Simulation summary

| compound | symmetry | system | functional | theoretical band gap [eV] | experiment |
|---|---|---|---|---|---|
| ZnInGaTe3S | P1 | - | GW (G0W0@r2SCAN) | 2.00 | - |
| potassium platinum selenide (K2PtSe2) | Cmc21 | - | PBE0-1/3+SOC | 3.43 | - |
| Pb3Mg3Se5Te | P3m1 | on the lattice of Cd3Mg3Se5Te | PBEsol | 0.67 | - |
| InAl4N2As3 | R3m | on the lattice of InGa4N2As3 | HSE06 | 0.00 | - |
| titanium vanadium carbide (TiV2C2) | C2/m | - | HSE06 | 0.00 | - |
| low quartz (silica) | - | - | PBEsol | 5.72 | band gap = 9.0 eV (quartz, approximate) |
| bismuth indate (BiInO3) | Pmc21 | - | PBEsol | 2.24 | - |
| Ga3AlAs3Sb | R3m | - | HSE06 | 0.64 | - |
| Ti3Al5 | P4/mmm | - | HSE06 | 0.00 | - |
| ordered Sc0.875Al0.125N | Cmmm | - | HSE06 | 1.17 | - |
| silver zinc aluminum oxide (AgZn2AlO4) | I-42m | - | PBE0 | 2.62 | - |
| intermetallic Pt3Pd5 | R-3m | - | HSE06 | 0.00 | - |
| Ag2Cu2InSn | I4mm | - | HSE06 | 0.00 | - |
| intermetallic YNiZn4 | P-6m2 | - | HSE12s | 0.00 | - |
| yttrium gold zinc germanide (YAuZn2Ge) | I4mm | - | HISS | 0.00 | - |
| magnesium hafnium nitride (MgHfN2) | I41/amd | - | LDA | 0.73 | - |
| bismuth aluminum gallium oxide (Bi4Al3GaO12) | P-1 | - | HSE06 | 3.66 | - |
| Sr2Ca2Zn2P2BiSb | Cm | - | r2SCAN | 0.40 | - |
| lithium iron fluoride (LiFeF6) | P312 | - | DD-PBE0 | 5.15 | - |
| intermetallic Y5Zn | P4/mmm | - | r2SCAN+rVV10 | 0.00 | - |
| strontium indium iodide (SrIn2I4) | C2/m | at 2 gigapascals | r2SCAN | 2.32 | - |
| SrCaAgAs | F-43m | - | B3PW91 | 0.52 | - |
| InAl5P3Sb3 | P3m1 | - | MS1 | 0.16 | - |
| In2Ga2AsP2Sb | P2 | at 1.5 gigapascals | HSE06 | 0.69 | - |